Relaxed structures from a DFT study of Cd on Zn's site at the perfect basal screw dislocation in ZnO (P63mc)

They can include metastable forms and reference structures, such as a clean host or a free molecule. Learned potentials proposed many of the starting structures, and made any amorphous part.

The defect in the dipole's cell (CdO288Zn287), relaxed in r2SCAN:
576
Lattice="16.8602 -15.5683 1.6174 16.7856 15.5684 -1.618 0 0 12.941" pbc="T T T"
O 23.574 7.459 -0.673
Zn 10.484 8.09 -0.655
O 12.349 7.47 -0.469
Zn 21.717 8.101 -0.481
O 21.72 10.079 -0.467
Zn 12.361 10.67 -0.48
O 21.711 4.889 -0.384
Zn 12.359 5.495 -0.398
O 17.968 7.482 -0.386
Zn 16.098 8.099 -0.381
O 16.101 10.074 -0.385
Zn 17.969 10.699 -0.379
O 16.105 4.879 -0.304
Zn 17.97 5.508 -0.299
O 17.966 12.674 -0.301
Zn 16.095 13.291 -0.295
O 12.338 2.276 -0.186
Zn 21.69 2.918 -0.217
O 17.96 2.288 -0.135
Zn 16.093 2.908 -0.129
O 16.131 -0.304 0.126
O 21.714 -0.312 0.149
Zn 17.997 0.32 0.114
Zn 12.383 0.316 0.194
O 3.934 2.287 0.21
Zn 30.108 2.903 0.205
Zn 16.129 -2.277 0.294
Zn 23.555 0.343 0.253
O 12.387 -2.906 0.382
Zn 21.739 -2.283 0.375
O 10.539 -0.303 0.413
O 26.309 2.222 0.422
Zn 7.714 2.864 0.46
Zn 23.613 -4.885 0.634
O 23.594 -2.913 0.566
Zn 10.531 -2.268 0.583
O 7.715 4.841 0.587
Zn 26.362 5.49 0.624
O 10.528 -5.498 0.681
O 27.348 -5.498 0.941
Zn 24.511 8.099 0.944
Zn 6.794 -4.855 0.968
O 6.789 -2.876 1.011
Zn 27.363 -2.321 1.002
O 24.532 4.841 1.036
Zn 9.549 5.476 1.004
O 9.545 7.455 0.963
O 27.418 -0.372 1.058
O 20.773 7.486 1.136
Zn 13.294 8.085 1.15
O 13.301 10.058 1.137
O 29.225 -2.929 1.238
Zn 4.926 -2.272 1.225
Zn 24.526 2.862 1.157
O 13.301 4.875 1.22
Zn 20.774 5.512 1.236
O 15.163 7.473 1.236
Zn 18.905 8.105 1.232
O 18.909 10.08 1.237
Zn 15.162 10.694 1.233
Zn 20.777 10.699 1.151
Zn 6.783 0.352 1.29
O 9.487 2.244 1.252
O 18.909 4.887 1.317
Zn 15.167 5.499 1.314
O 15.16 12.669 1.322
Zn 18.904 13.295 1.319
O 4.94 -0.297 1.436
Zn 29.218 0.31 1.408
O 20.76 2.283 1.41
Zn 13.286 2.907 1.433
O 32.967 -0.304 1.496
Zn 1.186 0.322 1.499
O 15.151 2.285 1.488
Zn 18.899 2.914 1.481
O 18.934 -0.304 1.736
Zn 15.192 0.316 1.742
O 15.189 -13.282 1.757
Zn 18.935 -12.652 1.758
O 13.331 -0.308 1.815
Zn 20.797 0.326 1.772
O 29.149 2.269 1.824
Zn 4.878 2.917 1.83
O 18.946 -10.68 1.922
Zn 15.203 -10.067 1.929
O 15.193 -2.899 1.914
Zn 18.936 -2.276 1.911
O 24.45 -0.343 1.894
O 13.339 -10.697 2.03
Zn 20.812 -10.059 2.003
O 15.197 -8.092 2.003
Zn 18.942 -7.465 2.005
O 18.942 -5.49 1.998
Zn 15.198 -4.873 2.004
O 20.803 -2.899 2.001
Zn 13.325 -2.279 1.998
Zn 9.55 0.331 2.02
Zn 27.314 2.947 2.015
O 20.809 -8.086 2.1
Zn 13.33 -7.47 2.089
O 13.333 -5.497 2.101
Zn 20.812 -4.876 2.078
O 6.71 2.252 2.051
O 9.574 -2.89 2.204
Zn 24.534 -2.294 2.183
O 27.333 4.899 2.238
Zn 6.762 5.477 2.207
O 9.578 -8.103 2.277
Zn 24.554 -7.475 2.291
O 24.559 -5.492 2.263
Zn 9.587 -4.867 2.297
O 7.732 -5.491 2.585
Zn 26.411 -4.852 2.561
Zn 7.743 -2.249 2.636
O 10.505 4.854 2.621
Zn 23.583 5.487 2.649
O 23.574 7.466 2.56
Zn 10.485 8.091 2.578
O 26.395 -2.861 2.652
O 3.985 -2.892 2.839
Cd 26.342 0.334 2.848
O 23.55 2.25 2.818
Zn 12.359 5.495 2.837
O 12.349 7.47 2.768
O 17.968 7.482 2.848
Zn 21.717 8.103 2.754
O 16.102 10.074 2.849
O 21.719 10.081 2.768
Zn 12.36 10.677 2.756
Zn 30.15 -2.28 2.857
O 7.793 -0.276 2.866
Zn 10.483 2.894 2.871
O 16.105 4.88 2.931
O 21.717 4.885 2.851
Zn 17.971 5.508 2.935
Zn 16.099 8.099 2.853
Zn 17.969 10.699 2.856
O 17.966 12.675 2.934
Zn 16.096 13.292 2.942
O 30.152 -0.306 3.039
O 12.337 2.276 3.049
Zn 21.708 2.914 3.022
O 2.13 -0.3 3.113
Zn 3.992 0.336 3.06
Zn 32.019 0.316 3.111
O 17.961 2.288 3.099
Zn 16.094 2.908 3.106
O 17.997 -13.28 3.374
Zn 16.132 -12.658 3.374
O 16.133 -0.303 3.362
O 21.717 -0.306 3.411
Zn 12.383 0.315 3.429
Zn 17.999 0.321 3.353
O 3.933 2.287 3.444
Zn 30.107 2.909 3.436
O 16.141 -10.686 3.547
Zn 18.007 -10.059 3.538
O 17.999 -2.895 3.532
Zn 16.129 -2.276 3.53
Zn 23.551 0.341 3.521
O 21.754 -10.68 3.62
Zn 12.408 -10.055 3.645
O 18.004 -8.085 3.623
Zn 16.135 -7.467 3.62
O 16.137 -5.493 3.623
Zn 18.005 -4.87 3.614
O 12.386 -2.908 3.617
Zn 21.738 -2.28 3.619
O 10.538 -0.304 3.648
O 12.391 -8.084 3.709
Zn 21.755 -7.472 3.715
O 21.754 -5.494 3.698
Zn 12.39 -4.882 3.718
O 26.334 2.415 3.687
Zn 7.713 2.864 3.694
O 23.603 -2.885 3.833
Zn 10.53 -2.269 3.818
O 7.714 4.842 3.82
O 23.613 -8.111 3.908
Zn 10.521 -7.481 3.901
O 10.527 -5.501 3.917
Zn 23.615 -4.865 3.884
Zn 26.373 5.471 3.873
O 27.351 -5.497 4.171
Zn 6.795 -4.856 4.205
O 6.789 -2.877 4.246
Zn 9.549 5.474 4.238
O 9.545 7.454 4.196
Zn 24.516 8.091 4.181
Zn 27.373 -2.284 4.297
O 24.524 4.877 4.279
Zn 24.53 2.899 4.417
O 20.774 7.486 4.37
Zn 13.293 8.089 4.385
O 13.299 10.062 4.373
Zn 20.776 10.7 4.386
O 29.228 -2.92 4.476
Zn 4.926 -2.272 4.46
Zn 6.782 0.351 4.525
O 9.487 2.244 4.487
O 13.302 4.873 4.454
Zn 15.167 5.501 4.548
Zn 20.777 5.512 4.468
O 15.162 7.475 4.47
Zn 18.906 8.104 4.467
O 18.909 10.08 4.472
Zn 15.164 10.692 4.469
O 27.452 -0.338 4.608
O 20.759 2.29 4.644
O 18.91 4.89 4.552
O 15.166 12.665 4.559
Zn 18.904 13.296 4.554
O 4.94 -0.298 4.67
O 32.965 -0.302 4.726
Zn 1.186 0.323 4.732
Zn 29.269 0.326 4.7
O 15.151 2.285 4.723
Zn 13.286 2.906 4.668
Zn 18.898 2.918 4.715
O 15.187 -13.283 4.99
Zn 18.935 -12.651 4.991
O 18.936 -0.301 4.976
Zn 15.191 0.316 4.978
Zn 20.795 0.339 5.025
O 15.193 -2.899 5.149
Zn 18.935 -2.274 5.148
O 13.33 -0.309 5.05
O 29.186 2.286 5.072
Zn 4.877 2.916 5.064
O 18.946 -10.679 5.156
Zn 15.205 -10.064 5.165
Zn 20.812 -10.057 5.237
O 15.198 -8.09 5.239
Zn 18.943 -7.465 5.24
O 18.944 -5.489 5.233
Zn 15.199 -4.872 5.239
O 20.801 -2.896 5.242
Zn 13.324 -2.28 5.232
O 24.636 -0.264 5.167
O 13.339 -10.69 5.263
O 20.81 -8.083 5.335
Zn 13.332 -7.467 5.329
O 13.333 -5.494 5.339
Zn 20.812 -4.873 5.316
Zn 9.549 0.331 5.255
O 6.709 2.252 5.286
Zn 27.342 2.927 5.302
O 9.573 -2.892 5.439
Zn 24.572 -2.243 5.432
Zn 6.761 5.474 5.442
O 9.582 -8.111 5.517
Zn 24.552 -7.482 5.526
O 24.555 -5.503 5.498
Zn 9.587 -4.869 5.532
O 27.337 4.89 5.502
O 7.733 -5.495 5.821
Zn 26.408 -4.878 5.797
O 23.573 7.472 5.802
Zn 10.486 8.082 5.814
O 26.389 -2.904 5.892
Zn 7.743 -2.25 5.871
O 10.505 4.854 5.856
Zn 23.579 5.495 5.896
O 23.535 2.261 6.046
O 12.351 7.467 6.002
Zn 21.715 8.105 5.99
O 21.719 10.083 6.003
Zn 12.355 10.683 5.99
O 3.985 -2.891 6.075
Zn 30.157 -2.28 6.099
O 7.792 -0.276 6.101
Zn 26.386 0.342 6.129
Zn 10.482 2.893 6.105
O 21.714 4.893 6.09
Zn 12.36 5.493 6.072
O 17.968 7.483 6.084
Zn 16.099 8.099 6.089
O 16.103 10.073 6.085
Zn 17.97 10.698 6.091
O 16.104 4.881 6.166
Zn 17.97 5.509 6.169
O 17.969 12.673 6.17
Zn 16.098 13.291 6.179
O 2.129 -0.299 6.347
O 30.195 -0.314 6.312
Zn 3.993 0.335 6.295
O 12.337 2.275 6.283
O 17.958 2.29 6.333
Zn 16.092 2.91 6.34
Zn 21.7 2.922 6.26
Zn 32.047 0.32 6.36
O 17.998 -13.279 6.608
Zn 16.132 -12.657 6.606
O 16.132 -0.303 6.598
O 21.765 -0.298 6.635
Zn 17.996 0.323 6.589
Zn 12.381 0.314 6.663
O 3.933 2.286 6.679
Zn 30.13 2.912 6.689
O 16.142 -10.686 6.782
Zn 18.008 -10.059 6.773
Zn 18.005 -4.87 6.85
O 17.997 -2.895 6.767
Zn 16.128 -2.276 6.766
Zn 23.61 0.353 6.752
O 21.752 -10.681 6.854
Zn 12.409 -10.061 6.885
O 12.392 -8.088 6.946
O 18.005 -8.085 6.858
Zn 16.136 -7.467 6.856
O 16.137 -5.492 6.858
O 21.759 -5.491 6.933
O 12.386 -2.908 6.853
Zn 21.749 -2.273 6.851
O 10.537 -0.304 6.883
O 26.318 2.246 6.889
Zn 7.713 2.861 6.929
Zn 21.757 -7.469 6.95
Zn 12.39 -4.881 6.955
O 23.612 -8.115 7.144
Zn 10.523 -7.48 7.135
Zn 23.619 -4.854 7.112
O 23.613 -2.874 7.055
Zn 10.53 -2.269 7.053
O 7.713 4.838 7.055
Zn 26.37 5.49 7.114
O 10.527 -5.5 7.153
O 27.354 -5.509 7.408
Zn 6.795 -4.857 7.438
O 9.543 7.449 7.432
Zn 24.513 8.101 7.42
O 6.79 -2.877 7.481
Zn 27.358 -2.271 7.506
O 24.535 4.85 7.512
Zn 9.548 5.471 7.474
Zn 24.536 2.873 7.639
O 20.772 7.489 7.607
Zn 13.293 8.09 7.619
O 13.298 10.064 7.605
Zn 20.777 10.7 7.622
O 29.214 -2.913 7.71
Zn 4.927 -2.273 7.695
O 27.38 -0.313 7.718
O 9.487 2.243 7.722
O 13.301 4.872 7.689
Zn 20.772 5.516 7.706
O 15.161 7.475 7.706
Zn 18.904 8.105 7.703
O 18.909 10.081 7.708
Zn 15.162 10.692 7.703
Zn 6.783 0.351 7.76
O 18.907 4.89 7.788
Zn 15.166 5.501 7.783
O 15.16 12.665 7.793
Zn 18.906 13.295 7.79
O 4.94 -0.298 7.904
Zn 29.22 0.313 7.916
O 20.753 2.286 7.876
Zn 13.285 2.905 7.902
O 32.979 -0.306 7.975
Zn 1.195 0.323 7.972
O 15.15 2.285 7.957
Zn 18.894 2.917 7.95
O 15.206 -13.281 8.232
Zn 18.934 -12.652 8.226
O 18.947 -0.301 8.204
Zn 15.188 0.317 8.212
Zn 20.81 0.333 8.243
O 13.328 -0.309 8.285
O 29.167 2.276 8.299
Zn 4.878 2.914 8.299
O 18.946 -10.679 8.391
Zn 15.21 -10.063 8.402
O 15.191 -2.9 8.384
Zn 18.938 -2.274 8.381
O 24.618 -0.273 8.416
O 13.345 -10.689 8.505
Zn 20.812 -10.057 8.471
O 15.199 -8.089 8.475
Zn 18.943 -7.465 8.475
O 18.945 -5.489 8.467
Zn 15.198 -4.874 8.474
Zn 20.814 -4.872 8.549
O 20.805 -2.894 8.469
Zn 13.323 -2.28 8.468
Zn 9.55 0.33 8.49
O 6.71 2.252 8.522
Zn 27.314 2.895 8.505
O 20.81 -8.084 8.568
Zn 13.331 -7.472 8.567
O 13.332 -5.498 8.575
O 24.555 -5.502 8.728
O 9.574 -2.89 8.675
Zn 24.568 -2.25 8.668
O 27.328 4.857 8.726
Zn 6.761 5.471 8.676
O 9.58 -8.101 8.756
Zn 24.552 -7.481 8.759
Zn 9.588 -4.867 8.767
Zn 26.409 -4.875 9.026
O 23.575 7.462 9.034
Zn 10.487 8.08 9.046
O 7.732 -5.489 9.058
O 26.391 -2.901 9.112
Zn 7.743 -2.25 9.106
O 10.504 4.853 9.092
Zn 23.581 5.483 9.124
O 12.352 7.465 9.236
Zn 21.717 8.102 9.226
O 21.72 10.081 9.239
Zn 12.355 10.681 9.224
O 3.988 -2.892 9.311
Zn 30.151 -2.281 9.331
O 7.793 -0.276 9.337
Zn 26.366 0.331 9.308
O 23.529 2.256 9.272
Zn 10.483 2.892 9.341
O 21.713 4.891 9.323
Zn 12.36 5.491 9.307
O 17.968 7.483 9.319
Zn 16.098 8.099 9.324
O 16.103 10.073 9.319
Zn 17.969 10.699 9.326
O 16.103 4.881 9.401
Zn 17.968 5.509 9.405
O 17.968 12.673 9.405
Zn 16.098 13.291 9.411
O 30.17 -0.313 9.525
Zn 3.998 0.336 9.531
O 12.338 2.276 9.519
Zn 21.695 2.919 9.491
O 2.137 -0.301 9.585
Zn 32.027 0.315 9.589
O 17.956 2.289 9.567
Zn 16.09 2.91 9.575
O 18.004 -13.279 9.847
O 16.13 -0.305 9.83
Zn 17.995 0.321 9.815
Zn 16.14 -12.657 9.851
O 21.753 -0.302 9.868
Zn 12.382 0.315 9.899
O 3.936 2.287 9.916
Zn 30.112 2.902 9.919
O 16.144 -10.685 10.021
Zn 18.01 -10.059 10.01
O 17.997 -2.896 9.998
Zn 16.128 -2.277 9.999
Zn 23.596 0.349 9.988
O 21.752 -10.682 10.088
Zn 12.398 -10.072 10.121
O 18.005 -8.085 10.093
Zn 16.136 -7.468 10.092
O 16.137 -5.493 10.093
Zn 18.005 -4.871 10.083
O 12.386 -2.907 10.089
Zn 21.744 -2.277 10.086
O 10.538 -0.303 10.118
O 26.307 2.239 10.113
O 12.388 -8.097 10.183
Zn 21.756 -7.473 10.184
O 21.756 -5.495 10.166
Zn 12.391 -4.88 10.191
Zn 7.714 2.864 10.165
Zn 23.617 -4.862 10.345
O 23.607 -2.883 10.287
Zn 10.53 -2.268 10.289
O 7.714 4.842 10.292
Zn 26.37 5.475 10.341
O 23.612 -8.119 10.376
Zn 10.524 -7.476 10.374
O 10.528 -5.498 10.389
O 27.354 -5.512 10.638
Zn 6.795 -4.855 10.676
O 6.79 -2.876 10.718
Zn 27.354 -2.28 10.73
O 24.532 4.846 10.744
Zn 9.55 5.472 10.71
O 9.547 7.452 10.669
Zn 24.515 8.093 10.653
O 20.772 7.487 10.842
O 13.298 10.06 10.838
O 29.211 -2.915 10.945
Zn 4.927 -2.272 10.932
O 27.371 -0.318 10.885
Zn 24.529 2.868 10.864
O 13.301 4.873 10.926
Zn 20.772 5.514 10.94
O 15.162 7.474 10.942
Zn 13.293 8.086 10.853
Zn 18.904 8.105 10.938
O 18.909 10.08 10.943
Zn 15.162 10.691 10.938
Zn 20.776 10.699 10.857
Zn 6.784 0.352 10.996
O 9.487 2.245 10.958
O 18.906 4.889 11.022
Zn 15.167 5.5 11.02
O 15.163 12.664 11.026
Zn 18.904 13.296 11.025
O 4.942 -0.298 11.143
Zn 29.207 0.305 11.142
O 20.749 2.287 11.108
Zn 13.286 2.906 11.139
O 32.976 -0.305 11.199
Zn 1.193 0.322 11.203
O 15.151 2.285 11.194
Zn 18.89 2.917 11.184
O 18.93 -0.304 11.435
Zn 15.191 0.316 11.447
O 15.193 -13.283 11.465
Zn 18.938 -12.652 11.465
O 13.33 -0.308 11.52
Zn 20.789 0.333 11.467
O 29.155 2.268 11.534
Zn 4.879 2.917 11.536
O 18.947 -10.679 11.628
Zn 15.202 -10.067 11.637
O 15.192 -2.901 11.619
Zn 18.934 -2.277 11.615
O 24.607 -0.282 11.642
O 13.338 -10.697 11.739
Zn 20.814 -10.06 11.707
O 15.197 -8.092 11.71
Zn 18.943 -7.467 11.71
O 18.942 -5.492 11.702
Zn 15.197 -4.875 11.71
O 20.798 -2.902 11.7
Zn 13.325 -2.278 11.703
Zn 9.55 0.332 11.726
Zn 27.301 2.884 11.735
O 20.81 -8.086 11.802
Zn 13.329 -7.476 11.8
O 13.332 -5.501 11.81
Zn 20.812 -4.878 11.783
O 6.71 2.253 11.757
O 9.573 -2.889 11.91
Zn 24.559 -2.259 11.901
Zn 6.763 5.475 11.915
O 9.582 -8.114 11.988
Zn 24.552 -7.492 11.992
O 24.552 -5.515 11.959
Zn 9.586 -4.865 12.003
O 27.323 4.847 11.958
O 7.733 -5.495 12.292
Zn 26.405 -4.89 12.255
O 26.382 -2.917 12.331
Zn 7.743 -2.248 12.342
O 10.505 4.854 12.328
Zn 23.58 5.48 12.357
O 3.986 -2.892 12.546
Zn 26.359 0.317 12.491
O 23.525 2.256 12.503
Zn 30.154 -2.284 12.563
O 7.793 -0.275 12.573
Zn 10.483 2.894 12.577
O 30.183 -0.315 12.739
O 2.131 -0.3 12.821
Zn 3.993 0.336 12.767
Zn 32.035 0.318 12.816
O 17.999 -13.279 13.081
Zn 16.134 -12.658 13.081
Zn 18.008 -10.06 13.245
O 17.998 -2.897 13.236
O 16.142 -10.686 13.254
O 21.754 -10.679 13.326
O 18.005 -8.086 13.329
Zn 16.135 -7.469 13.326
O 16.136 -5.494 13.329
Zn 18.005 -4.871 13.319
Zn 12.392 -10.076 13.355
O 12.386 -8.101 13.417
Zn 21.754 -7.479 13.421
O 21.748 -5.503 13.403
Zn 12.391 -4.879 13.424
O 23.614 -8.112 13.618
Zn 10.523 -7.475 13.604
